Calculated properties

Formula; Symmetry; System; Method; Remark; Result; experiment
Co₄Cd; I4/m; -; r²SCAN; -; calculated VBM–CBM gap 0.00 eV; -
chalcopyrite cadmium tin arsenide; I4̄2d; -; HSE; -; "calculated smallest valence-to-conduction band separation at the same k-point 0.21 eV; calculated energy gap including spin-orbit interaction 0.12 eV"; band gap 0.26 eV (chalcopyrite, 298 K), band gap 0.26 eV (chalcopyrite)
Hf₃C₂; Fddd; -; r²SCAN; -; DFT-r2SCAN adsorption energy of atomic hydrogen -0.877 eV; -
Ba₇Sr₈SbO₂(O₂)₁₅; P1; -; r²SCAN0; -; formation enthalpy -1.95 eV atom⁻¹; -
LiScTeSe; P3m1; -; r²SCAN+rVV10; -; magnetic moment 0.00 μ_B/atom; -
MgCdTe2; I-42d; -; HSE; -; calculated VBM–CBM gap 2.45 eV; -
Hf3Zr2Ge3; Cmcm; -; r²SCAN; -; "volumetric mass density 10.08 g/cm^3; signed distance to the hull of all other phases (positive above) 11 meV atom⁻¹; cohesive energy 6.09 eV atom⁻¹; total DOS at the Fermi energy 0.43 per eV per atom"; -
Ag₁₆ScAl₁₅Se₈S₂₄; P1; -; r²SCANh; -; magnetic moment 0.00 μ_B/atom; -
Zr₃Al₃C₅; P6₃/mmc; -; GGA-PBEsol; -; "volumetric mass density 5.21 g/cm^3; signed distance to the hull of all other phases (positive above) -3 meV atom⁻¹; total DOS at the Fermi energy 0.09 per eV per atom"; density 5.02 g/cm³ (ceramic)
B19 MoRh(100); -; slab: large; BEEF-vdW, on RPBE's structures; -; "energy of adsorption E_ad of nitrogen at the BEEF-vdW level -1.14 eV; energy of adsorption E_ad of oxygen at the BEEF-vdW level -1.36 eV; nitrogen adsorption energy minus oxygen adsorption energy with the BEEF-vdW functional 0.23 eV"; -
BaSrZrSnO₆; P4/nmm; -; r²SCAN+rVV10; -; formation enthalpy -3.09 eV atom⁻¹; -
ScPt2B; P6222; (10-10) surface; r²SCAN; -; surface energy per unit area 1.90 J/m^2; -
InGeSe; R3̄m; scheme: MBD-FI, parts: layers; HSE06 without dispersion (on r²SCAN+rVV10's structures); -; HSE06 interlayer binding energy without van der Waals correction -1.2 meV/Å²; -
BaHg(110); Pm3̄m; -; r²SCAN; -; surface energy per unit area 0.46 J/m^2; -
ScAuAl; P6̄2c; -; r²SCAN; -; magnetic moment 0.00 μ_B/atom; -
Na₂PdBr₆; P2₁/c; -; r²SCAN+rVV10; -; bulk modulus 22 GPa; -
HoTiGe; P4/nmm; -; r²SCAN; 4f moments left out; magnetic moment 0.16 μ_B/atom; -
Co₈Zn₄Ga₃Ge; C2/m; -; r²SCAN; -; "modulus of rigidity 89 GPa; E-modulus 223 GPa"; -
CuNbO₃; C2/m; -; r²SCAN; -; surface V_O formation energy 5.01 eV; -
ordered AgGaTe₀.₅S₁.₅; C2; -; r²SCANh; -; magnetic moment 0.00 μ_B/atom; -
TbNi₂In; Pmma; -; r²SCAN; -; cell volume per atom 17.6 Å3/atom; -
Mg₈Cd₈O₁₅S; P1; -; r²SCANh; -; magnetic moment 0.00 μ_B/atom; -
K₂Ag₂SnSe₄; P2/c; neutral vacancy on the selenium sublattice; r²SCAN; -; vacancy-induced Δμ_tot 0.00 μB; -
wurtzite-stannite copper cadmium germanium sulfide; -; -; HSE; -; calculated VBM–CBM gap 1.71 eV; band gap 2.0 eV (wurtz-stannite, 300 K, average or recommended value)
Hf₃Ni₄Ge₄(015); Immm; spin-paired calculation; r²SCAN; -; electron work function 4.23 eV; -
zirconium tetrafluoride; P2₁/c; -; HSE; -; calculated VBM–CBM gap 7.85 eV; -
Ti₇TaC₈; Fm3̄m; -; a learned potential, Reuss's bound at 300 K, on a structure that the potential relaxed and DFT didn't; -; MLIP-predicted bulk modulus (Reuss average) at 300 K 267.1 GPa; -
W₃Fe₂Si₃(0001); P6₃/mcm; -; r²SCAN; -; surface energy per unit area 2.11 J/m^2; -
α-BaZn₂As₂; Pnma; -; a search for surface states (r²SCAN+rVV10); may differ on a face or cut of like energy; calculated E_g(surface, semilocal) 0.41 eV; -
copper germanium telluride; Imm2; -; r²SCAN+rVV10; -; bulk modulus 59 GPa; -
HfTi₂Al₄; I4/mmm; -; r²SCAN; -; "r.m.s. velocity on the Fermi surface 3.67 10⁵ m/s; plasma frequency for light polarized along a 3.22 eV; ω_p,b 3.22 eV; ħω_p,c 3.27 eV"; -
sulvanite-type copper tantalum telluride; -; -; the study of doping limits (r²SCAN, against HSE06's band edges); -; "n-type doping limit below the conduction band minimum 0.29 eV; p-type doping limit relative to the valence band maximum -0.40 eV; max(n-type doping limit below CBM, p-type doping limit above VBM) 0.29 eV"; -